Simulation summary

DFT (PBEsol) run on LiCsTeBr4Cl2 (C2, monoclinic) finished: bulk modulus K = 12 GPa
PET-OMat-S+D3(BJ) (machine-learned potential) run on Al2GaN3 (I-4m2, tetragonal), -2% biaxial strain in the (001) plane finished: volume per atom = 11 Å³ per atom